Ba3In9Bi2 in Immm was studied in r2SCAN, where its abs. cross section per particle volume (small sphere in water, 400–700 nm) equals 14 μm²/μm³ and its abs. cross section per particle volume (small sphere in water, 700–1350 nm) equals 4.8 μm²/μm³.

B2Cs3O6Sr in P-3m1 was studied in r2SCAN, where its abs. cross section per particle volume (small sphere in water, 400–700 nm) equals 0.03 μm²/μm³ and its abs. cross section per particle volume (small sphere in water, 700–1350 nm) equals 6.2 μm²/μm³.

Within r2SCAN, As3GeP2Zr6 in C2/m is found to have an abs. cross section per particle volume (small sphere in water, 400–700 nm) of 15 μm²/μm³ and an abs. cross section per particle volume (small sphere in water, 700–1350 nm) of 7.1 μm²/μm³.

Within r2SCAN, Sr2Au4In3Ga in P-4m2 is found to have an abs. cross section per particle volume (small sphere in water, 400–700 nm) of 27 μm²/μm³ and an abs. cross section per particle volume (small sphere in water, 700–1350 nm) of 4.0 μm²/μm³.

Within r2SCAN, Ag5Zn2Al2 in P-1 is found to have an abs. cross section per particle volume (small sphere in water, 400–700 nm) of 15 μm²/μm³ and an abs. cross section per particle volume (small sphere in water, 700–1350 nm) of 3.3 μm²/μm³.

Within r2SCAN, Ag4GeP10 in R3m is found to have an abs. cross section per particle volume (small sphere in water, 400–700 nm) of 6.5 μm²/μm³ and an abs. cross section per particle volume (small sphere in water, 700–1350 nm) of 2.2 μm²/μm³.

Within r2SCAN, Co3MgSi7 in R-3c is found to have an abs. cross section per particle volume (small sphere in water, 400–700 nm) of 7.9 μm²/μm³ and an abs. cross section per particle volume (small sphere in water, 700–1350 nm) of 3.1 μm²/μm³.

C5Zr8 in R-3m was studied in r2SCAN, where its abs. cross section per particle volume (small sphere in water, 400–700 nm) equals 16 μm²/μm³ and its abs. cross section per particle volume (small sphere in water, 700–1350 nm) equals 7.3 μm²/μm³.

Bi5InLa2 in Cmmm was studied in r2SCAN+rVV10, where its abs. cross section per particle volume (small sphere in water, 400–700 nm) equals 14 μm²/μm³ and its abs. cross section per particle volume (small sphere in water, 700–1350 nm) equals 3.8 μm²/μm³.

Within r2SCAN, Ga2SrZn2 in I4/mmm is found to have an abs. cross section per particle volume (small sphere in water, 400–700 nm) of 18 μm²/μm³ and an abs. cross section per particle volume (small sphere in water, 700–1350 nm) of 4.8 μm²/μm³.

Within r2SCAN, As2Ni4SbSr in P4/mmm is found to have an abs. cross section per particle volume (small sphere in water, 400–700 nm) of 31 μm²/μm³ and an abs. cross section per particle volume (small sphere in water, 700–1350 nm) of 6.6 μm²/μm³.

HfRe2 in P63/mmc was studied in r2SCAN, where its abs. cross section per particle volume (small sphere in water, 400–700 nm) equals 11 μm²/μm³ and its abs. cross section per particle volume (small sphere in water, 700–1350 nm) equals 3.4 μm²/μm³.

PdY3Zn8 in R3m was studied in r2SCAN, where its abs. cross section per particle volume (small sphere in water, 400–700 nm) equals 18 μm²/μm³ and its abs. cross section per particle volume (small sphere in water, 700–1350 nm) equals 4.7 μm²/μm³.

Within r2SCAN, Er2CuGe6 in Amm2 is found to have an abs. cross section per particle volume (small sphere in water, 400–700 nm) of 12 μm²/μm³ and an abs. cross section per particle volume (small sphere in water, 700–1350 nm) of 3.4 μm²/μm³.

Ca2Ga2InRh5 in P4/mbm was studied in r2SCAN, where its abs. cross section per particle volume (small sphere in water, 400–700 nm) equals 21 μm²/μm³ and its abs. cross section per particle volume (small sphere in water, 700–1350 nm) equals 6.7 μm²/μm³.

Within r2SCAN, CoIr3 in P63/mmc is found to have an abs. cross section per particle volume (small sphere in water, 400–700 nm) of 8.6 μm²/μm³ and an abs. cross section per particle volume (small sphere in water, 700–1350 nm) of 2.7 μm²/μm³.

Within r2SCAN, PtSr2 in Pnnm is found to have an abs. cross section per particle volume (small sphere in water, 400–700 nm) of 37 μm²/μm³ and an abs. cross section per particle volume (small sphere in water, 700–1350 nm) of 7.0 μm²/μm³.

Within r2SCAN, Ag2CaIn3 in Immm is found to have an abs. cross section per particle volume (small sphere in water, 400–700 nm) of 15 μm²/μm³ and an abs. cross section per particle volume (small sphere in water, 700–1350 nm) of 2.8 μm²/μm³.

Within r2SCAN, AuCa2Zn7 in P-4m2 is found to have an abs. cross section per particle volume (small sphere in water, 400–700 nm) of 27 μm²/μm³ and an abs. cross section per particle volume (small sphere in water, 700–1350 nm) of 2.7 μm²/μm³.

NiPd4In5 in P4/mmm was studied in r2SCAN, where its abs. cross section per particle volume (small sphere in water, 400–700 nm) equals 25 μm²/μm³ and its abs. cross section per particle volume (small sphere in water, 700–1350 nm) equals 6.8 μm²/μm³.

Within r2SCAN, Al7La2Mg in P-4m2 is found to have an abs. cross section per particle volume (small sphere in water, 400–700 nm) of 11 μm²/μm³ and an abs. cross section per particle volume (small sphere in water, 700–1350 nm) of 4.6 μm²/μm³.

CuFe2O9Sr3 in P-3m1 was studied in r2SCAN+U, where its abs. cross section per particle volume (small sphere in water, 400–700 nm) equals 20 μm²/μm³ and its abs. cross section per particle volume (small sphere in water, 700–1350 nm) equals 21 μm²/μm³.

AlCa2In in Fm-3m was studied in r2SCAN, where its abs. cross section per particle volume (small sphere in water, 400–700 nm) equals 20 μm²/μm³ and its abs. cross section per particle volume (small sphere in water, 700–1350 nm) equals 7.1 μm²/μm³.

Ni2Si3Zr3 in Cmcm was studied in r2SCAN, where its abs. cross section per particle volume (small sphere in water, 400–700 nm) equals 13 μm²/μm³ and its abs. cross section per particle volume (small sphere in water, 700–1350 nm) equals 5.2 μm²/μm³.

Ga8Pd2Pt3 in Cmmm was studied in r2SCAN, where its abs. cross section per particle volume (small sphere in water, 400–700 nm) equals 19 μm²/μm³ and its abs. cross section per particle volume (small sphere in water, 700–1350 nm) equals 4.3 μm²/μm³.

Within r2SCAN, Ca3Ga3PtSi2 in P-62m is found to have an abs. cross section per particle volume (small sphere in water, 400–700 nm) of 14 μm²/μm³ and an abs. cross section per particle volume (small sphere in water, 700–1350 nm) of 3.4 μm²/μm³.

Y7Mg in Fm-3m was studied in r2SCAN, where its abs. cross section per particle volume (small sphere in water, 400–700 nm) equals 25 μm²/μm³ and its abs. cross section per particle volume (small sphere in water, 700–1350 nm) equals 5.4 μm²/μm³.

Within r2SCAN, Ag8SeS2 in C2/m is found to have an abs. cross section per particle volume (small sphere in water, 400–700 nm) of 17 μm²/μm³ and an abs. cross section per particle volume (small sphere in water, 700–1350 nm) of 6.7 μm²/μm³.

La4Rh3Zn in Pmm2 was studied in r2SCAN, where its abs. cross section per particle volume (small sphere in water, 400–700 nm) equals 14 μm²/μm³ and its abs. cross section per particle volume (small sphere in water, 700–1350 nm) equals 5.4 μm²/μm³.

Al3La2Zn5 in Ibam was studied in r2SCAN, where its abs. cross section per particle volume (small sphere in water, 400–700 nm) equals 14 μm²/μm³ and its abs. cross section per particle volume (small sphere in water, 700–1350 nm) equals 6.0 μm²/μm³.

Ca4IrCu in C2/c was studied in r2SCAN, where its abs. cross section per particle volume (small sphere in water, 400–700 nm) equals 34 μm²/μm³ and its abs. cross section per particle volume (small sphere in water, 700–1350 nm) equals 6.6 μm²/μm³.

Within r2SCAN, Cu3Ge4PdY2 in P-4m2 is found to have an abs. cross section per particle volume (small sphere in water, 400–700 nm) of 17 μm²/μm³ and an abs. cross section per particle volume (small sphere in water, 700–1350 nm) of 6.1 μm²/μm³.